DFT results

Crystal, Space group, Method, Bulk modulus [GPa]
strontium platinum gold silicide Sr2Pt3AuSi4, No. 115, r²SCAN, 122
VNi4Ga, C2/m, r²SCAN, 210
thulium antimonide Tm3Sb, No. 86, r2SCAN+rVV10, 66
intermetallic Zr5In4Al, No. 123, r²SCAN, 102